formula, case, theory, remark, result
H interstitial near the interface of pseudomorphic Al0.25Ga0.75N with GaN(0001), "0.1 Å into the Al0.25Ga0.75N from interface 2, the N face, (000-1), of GaN against Al0.25Ga0.75N, bonded to 1 Ga + 1 N at charge +1, bonded to 1 Al + 2 Ga at charge -1, Fermi level at the VBM of GaN, against H2 molecules", r²SCAN, one site in one model; not checked against measurements, ΔH_f (q = 0) 2.90 eV; ΔH_f (q = -1) 4.28 eV
an interstitial O2 molecule in amorphous In-Ga-Zn oxide (In:Ga:Zn = 2:1:2), "at a site beside a void where it rests at charge 0 as a triplet O2 molecule, with O bonded to no metal, and O bonded to Zn at 2.44 Å, Fermi level at the conduction band minimum, against O2 gas", HSE06, "a learned potential made the glass; not checked against measurements, and a related check on crystals missed; without dispersion; one site in one model", charged-state formation energy (q = 0) 1.10 eV
CH3NC(CH3)(O)NCH3 on Rh(111), -, r²SCAN+rVV10//rev-vdW-DF2, the same calculation in rev-vdW-DF2 missed its lab check; the slab's lower magnetic state isn't used, "formation energy relative to CH4(g), NH3(g), H2O(g) and H2(g) 4.44 eV"
N dopant at the O site of amorphous In-Ga-O with cation ratio In:Ga = 1:1, "O site with bonds to Ga (1.88, 1.93 Å) and In (2.17 Å) before defect formation, ε_F at the CBM, μ = ½E(N2) and ½E(O2)", DD-PBE0, "a learned potential made the glass; not checked against measurements, and a related check on crystals missed; one site in one model", charged-state formation energy (q = +1) 5.77 eV; charged-state formation energy (q = -1) 3.76 eV
one N atom replacing one O atom in a-InGaZnO4 at a reduced density of 4.75 g/cm³, "oxygen position formerly bound to gallium (1.86 Å) and zinc (1.96, 2.00, 2.07 Å), electron chemical potential at the CBM, atomic references ½N2 and ½O2", HISS, "a learned potential made the glass; not checked against measurements, and a related check on crystals missed; one site in one model", charged-state formation energy (q = +1) 7.13 eV; charged-state formation energy (q = -1) 3.83 eV
AlCl2 on W(110), -, RPBE//rev-vdW-DF2, "the same calculation in rev-vdW-DF2 missed its lab check; a pose with a barely broken bond is lower; some starts fell apart, so it may be short-lived", "energy of formation from Al(s), HCl(g) and H2(g) -2.85 eV"
interstitial F in amorphous In-Ga-Zn oxide (In:Ga:Zn = 2:2:1), "at a site where it rests at charge -1 as a fluoride ion, with F bonded to Ga at 2.15 Å, Ga at 2.25 Å, In at 2.27 Å, Fermi level at the conduction band minimum, against ½F2", HISS, a learned potential made the glass; not checked against measurements; one site in one model, charged-state formation energy (q = -1) -3.39 eV
PH2(ads) on PtSi(011) (b < a < c setting) with outermost Si layer, -, optB88-vdW//rev-vdW-DF2, the same calculation in rev-vdW-DF2 missed its lab check, energy of formation from PH3(g) and H2(g) -1.03 eV
CCHC(CHC)CHC on Ni(111), -, optB88-vdW//rev-vdW-DF2, the same calculation in rev-vdW-DF2 missed its lab check, energy of formation from CH4(g) and H2(g) 8.76 eV
O-site Cl dopant in amorphous InGaZnO (In/Ga/Zn = 1/4/1), "O site, bond lengths before defect formation: 1.82 Å to Ga, 1.96 Å to Zn, 2.08 Å to In, ε_F at CBM, vs. ½Cl2 and ½O2", DD-PBE0, a learned potential made the glass; not checked against measurements; one site in one model; includes a lasting rearrangement of the glass, charged-state formation energy (q = -1) 2.68 eV
CH* on Al/Ir-terminated IrAl(110), -, r²SCAN+rVV10//rev-vdW-DF2, the same calculation in rev-vdW-DF2 missed its lab check, energy of formation from CH4(g) and H2(g) 1.51 eV
amorphous indium gallium oxide (In:Ga = 1:2 in atomic ratio) with interstitial fluorine, "fluoride site in the -1 state, F–cation distances 1.95 Å (Ga) and 2.11 Å (In), E_F at the CB edge, ref. ½F2", HSE06 (relaxed in HSE06), a learned potential made the glass; not checked against measurements; one site in one model, charged-state formation energy (q = -1) -3.66 eV